crystal, space group, case, theory, remark, result
gaseous AlH2(OiPr)⁻, -, "doublet, anion of: dihydrido(isopropoxo)aluminium", ωB97X-D3(BJ), -, shortest central atom–ligand distance d(Al–H) 1.631 Å; maximum Al–H distance (central atom to ligand) 1.643 Å; d(Al–O) 1.781 Å; angle H-Al-H 113 deg; H-Al-O bond angle (min.) 108 deg; maximum bond angle θ(H-Al-O) 109 deg
InCl3 + HCOOH → In(HCOO)Cl2 + HCl (gas-phase protonolysis), -, -, CCSD(T)//ωB97X-D3(BJ), -, ΔrH(298 K) -12.1 kJ/mol
Br-covered Ge(111), -, "reaction H2(g) + Br* → H* + HBr(g) (exchange with a surface group; the two bonds swap partners) at a surface Ge atom, 1.25 nm² cell", HSE06-D3(BJ)//r2SCAN+rVV10 with a ωB97M-V cluster correction, not checked against measurements, "E_rxn (separated products vs. separated reactants) 0.69 eV; reaction energy from separated reactants to adsorbed products, before desorption 0.42 eV; desorption energy of the gas-phase product 0.27 eV"
a-InGaZnO (In:Ga:Zn = 3:2:1), -, "O atom (bonded to 3 In; 3.53 Å from the defect) at interstitial H (charge +1; as a hydroxyl; nearest metals Ga at 2.4 Å, In at 2.6 Å, In at 2.9 Å, In at 2.9 Å and In at 3.1 Å)", r2SCAN meta-GGA, such values missed their lab check; a learned potential made the glass; includes a lasting rearrangement of the glass, ¹⁷O quadrupolar coupling constant C_Q 4.95 MHz; electric field gradient asymmetry parameter 0.16
wurtzite GaN, -, "missing gallium atom (v_Ga), minimum-energy configuration at every charge state", HSE06 hybrid DFT, the spin is unsure; not checked against measurements, (+/0) charge transition level above the VBM 0.69 eV; pressure coefficient of ε(+1/0) − EV -24 meV/GPa; pressure coefficient of the energy separation from the (+1/0) level up to the CBM 62 meV/GPa
"layered hexagonal GaN alloyed with Ca and Ti (16.7% and 16.7% of the cation sublattice, respectively), flat layers imposed", -, "zero stress, one Ga32Ca8Ti8N48 special quasirandom structure (SQS)", r2SCAN meta-GGA, not checked against measurements, a lattice parameter 3.453 Å; cell length c 4.634 Å
elementary step Ta(CH3)* + * → Ta(CH2)* + H* on TaSi2(10-12) with Si termination, -, -, RPBE//rev-vdW-DF2, this method puts whole depositions too far uphill, ΔE_rxn (species adsorbed separately) 0.50 eV
splitting of CCHCHCO* into co-products CHCHC* and CO* on the (211) face of rhodium, -, -, harmonic transition-state theory on r2SCAN+rVV10//rev-vdW-DF2, the same calculation in rev-vdW-DF2 missed its lab check on barriers; the slab's lower magnetic state isn't used, log10 k_fwd (s⁻¹) at 200 °C 11.5; log10 k_fwd (s⁻¹) at 300 °C 11.9; log10 k_fwd (s⁻¹) at 400 °C 12.2; log10 of the reverse reaction rate per site in s⁻¹ at unit coverages and 300 °C 1.0
rutile SnO2, P42/mnm, "nitrogen dopant on an oxygen site (N_O), charge +3, spin 1, about C1 symmetry, nucleus: O with 3 Sn at 2.05 to 2.09 Å, 2.55 Å from the atom with the most spin", PBEsol on HSE06 geometries, this charge is never the stable one, isotropic part of the ¹⁷O hyperfine tensor -7.22 MHz; anisotropic ¹⁷O hyperfine coupling constant b (A∥ = a + 2b) -5.81 MHz; electric quadrupole interaction constant eQV_zz/h of O-17 6.00 MHz; spin density integrated over the atom's Voronoi cell 0.071 electrons
"InGaZnO4 (amorphous, quench rate = 270 K/ps)", -, "O atom (bonded to 2 In and 1 Ga; 3.10 Å from the defect) at an O vacancy (charge +2; the missing O was bonded to 1 In, 1 Ga and 2 Zn; nearest metals Zn at 1.6 Å, In at 2.3 Å, Zn at 2.3 Å, Ga at 2.7 Å and In at 3.4 Å)", r2SCAN meta-GGA, such values missed their lab check; a learned potential made the glass, ¹⁷O quadrupolar coupling constant C_Q 4.54 MHz; electric field gradient asymmetry parameter 0.70
C at the asymmetric 35.4° grain boundary (1 -4 1)/(-11 -4 5) (Σ27) in fcc Cu, -, "lowest-lying configuration found, 9.83 solute atoms nm⁻²", RPBE, not checked against measurements; the solute changed the boundary's structure; a lower structure may exist, "Ē_seg per solute atom from the most stable bulk Cu site, negative if bound -1.34 eV"
m-HfO2, -, "ruthenium dopant on a hafnium site (Ru_Hf), charge 0, spin 1, about C1 symmetry, nucleus: O with 3 Hf at 2.15 to 2.28 Å and 1 Ru at 2.19 Å, 2.19 Å from the atom with the most spin", PBEsol on HSE06 geometries, -, isotropic part of the ¹⁷O hyperfine tensor -4.81 MHz; anisotropic ¹⁷O hyperfine coupling constant b (A∥ = a + 2b) -2.13 MHz; electric quadrupole interaction constant eQV_zz/h of O-17 -2.71 MHz; spin density integrated over the atom's Voronoi cell 0.032 electrons
α-quartz SiO2, P3221, "carbon–copper defect pair (C_O–Cu_i), charge -1, atom: C with 3 Si at 1.75 Å, part of the defect", r2SCAN ΔSCF, such values missed their lab check, ΔEB(C 1s) relative to C_Si (q = 0) -11.42 eV; initial-state contribution to the C 1s core-level shift relative to substitutional C on the Si site in charge state 0 -10.29 eV; final-state screening term in ΔEB(C 1s) relative to C_Si(q = 0) -1.13 eV
electron-induced dipolar dissociation of gaseous SnCl2Br into Br⁻ and SnCl2⁺, -, -, CCSD(T)//ωB97X-D3(BJ), not checked against measurements, thermodynamic energy threshold E_thr at 0 K 8.00 eV
SiO2 glass with six Si atoms per OH group (represented by Si36O75H6), -, "reaction Si-O + NH3 → Si-NH2 + H-O of one molecule with one Si-O bond, at one 1.62 Å bond picked for a low product, with the attacked Si bonded to 4 O, and the leaving O to 2 Si at an angle of 152° to the bond, in the product", r2SCAN+rVV10, the glass is a bond-switching model, Bader charge on the attacked Si atom 3.22 e; AIM charge on the departing oxygen atom -1.50 e; Bader charge q of the N from the incoming molecule -1.64 e; Bader charge of the transferred hydrogen 0.64 e
a-InGaZnO (In:Ga:Zn = 3:1:2), -, "13 O atoms (those within 4 Å of the defect) at an O vacancy holding one H (charge -1; as H on metal; the missing O was bonded to 3 In and 1 Zn; nearest metals Zn at 1.7 Å, In at 2.1 Å, In at 2.4 Å, In at 2.5 Å and In at 3.5 Å)", r2SCAN meta-GGA, "not checked against measurements; a learned potential made the glass; it may ionize in a larger cell; metals trap two of the electrons, and in HSE06 such forms are almost never as stable as charge +1; without the cell's charged background, about 0.2 eV higher per unit of positive charge", site-averaged initial-state O 1s CLBE shift relative to the same sites without the defect -0.10 eV